Q: What does optB88-vdW give for Mg2CdZnTe4 [R3m]?
A: The theoretical VBM–CBM gap is 1.2 eV.

Task: estimate the LDA result for CrFeIr2 [Pmm2].
Answer: mean density of states in a window of roughly ±0.4 eV centred on EF 0.946 states/eV per atom

Task: estimate the r²SCAN result for hafnium replacing ruthenium (Hf_Ru) in CsCl-type RuSi [Pm-3m] (1 in 16).
Answer: mean density of states in a window of roughly ±0.4 eV centred on EF 0.328 states/eV per atom

Q: What does r2SCAN+D3(BJ)-ATM give for a neutral interstitial xenon atom (Xe_i) in CsTe2O6 [Fd-3m] (36-atom cell, from the pure elements) (remark: doubtful: it includes the strain energy of another functional's geometry)?
A: The formation enthalpy is 4.2 eV.

Q: What does r²SCAN give for gallium replacing germanium (Ga_Ge) (site 3 of 7) in Ge7C [Pm] (1 in 28)?
A: The lattice parameter a is 6.317 Å, the b is 3.770 Å, the lattice constant c is 6.633 Å and the ΔV_atom/V_atom is -0.309 %.

Task: estimate the GGA-PBEsol result for cadmium replacing nickel (Cd_Ni) in L12 Ni3Si (1 in 24).
Answer: energy of substitution 2.1 eV

Task: estimate the N12 result for the Ca3WN3(0001) surface [P6_3/m] (10.0 Å film).
Answer: mean density of states in a window of roughly ±0.2 eV centred on EF 0.441 states/eV per atom

Q: What does r2SCAN+D3(BJ) give for ScZr4In5 [P4/mmm]?
A: The atomic volume is 22 Å^3/atom.

Task: estimate the HSE result for GaAl2P2Sb [I-4m2].
Answer: theoretical Eg^dir 1.798 eV and hole effective mass mh* harmonically averaged over directions 0.252 m0

Task: estimate the WC result for a neutral As vacancy in CsAsH [C2/m] (54-atom cell, from the pure elements) (remark: doubtful: it includes the strain energy of another functional's geometry).
Answer: formation enthalpy 1.7 eV

Q: What does HSEsol give for the AgHg2InS4(010) surface [Cm] (6.2 Å film)?
A: The EA is 3.9 eV.

Q: What does r2SCAN+D3(BJ) give for a 2D slab of NbTi2SnS8 [C2] (1 layer)?
A: The theoretical VBM–CBM gap is 0.0 eV.

Q: What does PBEsol+SOC give for IrNi [R-3m]?
A: The mean density of states in a window of roughly ±0.2 eV centred on EF is 1.504 states/eV per atom.

Q: What does HSE12s give for the (10-11) surface of Ir3Cu2 [R-3m] (9.2 Å film)?
A: The theoretical VBM–CBM gap is 0.0 eV.

Q: What does GGA-PBEsol give for the Pt4Pd4Zn(110) surface [I4/mmm] (5.8 Å film)?
A: The specific surface energy is 2.0 J/m^2.

Task: estimate the HSE result for the Sc3Zn2Ga(11-20) surface [P-3m1] (4.7 Å film).
Answer: theoretical VBM–CBM gap 0.0 eV